Computed values

[LAK on r2SCAN geometries] amorphous In-Ga-Zn-O (In:Ga:Zn = 3:2:1), Ga atom (bonded to 4 O; 3.36 Å from the defect) at an O vacancy holding two H (charge +2; as one H on metal and a hydroxyl; the missing O was bonded to 2 In, 1 Ga and 1 Zn; nearest metals Zn at 1.8 Å, Ga at 1.9 Å, In at 2.8 Å, In at 2.8 Å and In at 3.2 Å) (remark: such values missed their lab check; a learned potential made the glass; the sign means little, as η is near 1): quadrupole coupling C_Q of ⁷¹Ga = -18.5 MHz